[r2SCAN meta-GGA] tetragonal Ba2Pd3InSn4 (P-4m2, tetragonal): unscreened plasma energy of free electrons = 4.33 eV, least unscreened plasma energy over polarisations = 3.01 eV, lowest plasmon = 11.47 eV, plasmonic quality −ε1/ε2 at 633 nm = 0.32, sunlight absorbed by an opaque piece = 41 %, daylight through a 10 nm film = 36 %
[r2SCAN meta-GGA] cubic HfMnZn4 (F-43m, cubic): unscreened plasma energy of free electrons = 2.24 eV, lowest plasmon = 12.94 eV, plasmonic quality −ε1/ε2 at 633 nm = 0.25, sunlight absorbed by an opaque piece = 39 %, daylight through a 10 nm film = 26 %, mean interband ε2 from 800 to 2500 nm = 54
[r2SCAN meta-GGA] rhombohedral Ca3TiNb3N8 (R-3m, rhombohedral): unscreened plasma energy of free electrons = 2.99 eV, least unscreened plasma energy over polarisations = 2.72 eV, lowest plasmon = 13.46 eV, sunlight absorbed by an opaque piece = 68 %, daylight through a 10 nm film = 47 %, width of hyperbolic range = 0.00 eV
[r2SCAN meta-GGA] HfRuSn (P-62m): unscreened plasma energy of free electrons = 1.39 eV, least unscreened plasma energy over polarisations = 1.33 eV, lowest plasmon = 17.48 eV, sunlight absorbed by an opaque piece = 51 %, daylight through a 10 nm film = 17 %, width of hyperbolic range = 0.00 eV
[r2SCAN+rVV10] Y2PtTe (R-3m): unscreened plasma energy of free electrons = 3.04 eV, least unscreened plasma energy over polarisations = 2.80 eV, lowest plasmon = 14.29 eV, plasmonic quality −ε1/ε2 at 633 nm = 0.02, sunlight absorbed by an opaque piece = 56 %, daylight through a 10 nm film = 64 %
[r2SCAN meta-GGA] CaPt5Si2 (Immm): unscreened plasma energy of free electrons = 4.25 eV, least unscreened plasma energy over polarisations = 3.29 eV, lowest plasmon = 17.27 eV, plasmonic quality −ε1/ε2 at 633 nm = 0.08, sunlight absorbed by an opaque piece = 42 %, daylight through a 10 nm film = 25 %
[r2SCAN meta-GGA] orthorhombic Nb12Sn3Sb (Pmmm, orthorhombic): unscreened plasma energy of free electrons = 2.98 eV, lowest plasmon = 19.24 eV, sunlight absorbed by an opaque piece = 40 %, daylight through a 10 nm film = 18 %, width of hyperbolic range = 0.00 eV, mean interband ε2 from 800 to 2500 nm = 44
[r2SCAN meta-GGA] Nb3Pd2 (I4/mmm): unscreened plasma energy of free electrons = 5.83 eV, least unscreened plasma energy over polarisations = 5.13 eV, lowest plasmon = 12.11 eV, plasmonic quality −ε1/ε2 at 633 nm = 0.37, sunlight absorbed by an opaque piece = 33 %, daylight through a 10 nm film = 18 %